DFT results

Task: estimate the r²SCAN result for CoPd3 (R-3m).
Answer: ε_2 at 3 eV excluding the intraband (Drude) term 12 and ε_2 at 5 eV excluding the intraband (Drude) term 4.8

Q: What does r2SCAN+rVV10 give for CsB5O6(OH)4·2H2O (C2/c)?
A: The m_h* (DOS) is 8.7 mₑ, the effective density of states at the valence band edge at 300 K is 6.4e+20 cm⁻³ and the VB1–VB2 splitting is 0.00 eV.